Simulation summary

LDA gives Ag3Te4V (P-43m) a maximum phonon frequency at Γ (simulation cell) of 259.3 cm⁻¹, a ν (Hill average) of 0.326, an isotropic aggregate V_P of 2.471 km/s, a polycrystalline shear wave velocity of 1.257 km/s and a Debye temperature (elastic) of 136.5 K.
PET-MAD-S 1.6 (machine-learned potential) gives RuSbZr (F-43m) a maximum phonon frequency at Γ (simulation cell) of 182.5 cm⁻¹.
Hartree-Fock predicts that Ba2CrO6Ta (Fm-3m) (remark: not the ground state) has a maximum phonon frequency at Γ (simulation cell) of 858.3 cm⁻¹ and a largest local magnetic moment (spin contribution) of 2.776 μB.
PET-OMat-S (machine-learned potential) gives AgCuO (Cmcm) a maximum phonon frequency at Γ (simulation cell) of 618.8 cm⁻¹.
r2SCAN gives Si2S3O (C2) a maximum phonon frequency at Γ (simulation cell) of 970.0 cm⁻¹ and a mixing energy relative to SiS2 and SiO2 in the I-42d structure of 72.55 meV atom⁻¹.
r2SCAN gives As3Sr (C2/m) a maximum phonon frequency at Γ (simulation cell) of 248.7 cm⁻¹.
r2SCAN+D4 gives BaO6SrTeZn (Cm) a maximum phonon frequency at Γ (simulation cell) of 731.7 cm⁻¹.
r2SCAN predicts that BrClI2K2 (P1) has a maximum phonon frequency at Γ (simulation cell) of 187.2 cm⁻¹.
r2SCAN predicts that LuO4Ta (I4_1/a) has a maximum phonon frequency at Γ (simulation cell) of 815.9 cm⁻¹.
HSE06 predicts that AsBr5ClMgRb (P1) has a maximum phonon frequency at Γ (simulation cell) of 283.1 cm⁻¹ and a mixing energy relative to RbMgAsCl6 and RbMgAsBr6 in the P312 structure of -0.194 meV atom⁻¹.
PBEsol predicts that orthorhombic MgGeN2 (Pna21) has a maximum phonon frequency at Γ (simulation cell) of 772.3 cm⁻¹.
MACE-MPA-0 (machine-learned potential) predicts that SrIrCd2 (Cm) has a maximum phonon frequency at Γ (simulation cell) of 163.4 cm⁻¹.